DFT results

## fluorinated monoclinic ZrO2(-111), with 18.0 F per nm², ligand transfer F* + AlCl3 → Cl* + AlFCl2, which hands Cl to a top Zr atom (originally bonded to 5 F and 3 O), 1.33 nm² cell
r2SCAN+rVV10 results
remark: the starting site has a lower form; the surface is metastable, as it has a lower form
interatomic Cl-Zr distance in the activated complex (bond made by the reaction): 2.41 Å
interatomic Al-F distance in the activated complex (bond made by the reaction): 1.84 Å
aluminum-chlorine distance in the transition-state geometry, for the bond that breaks: 2.96 Å
fluorine-zirconium distance in the transition-state geometry, for the bond that breaks: 2.55 Å
ν_imag of the transition state (lower bound): 55 cm-1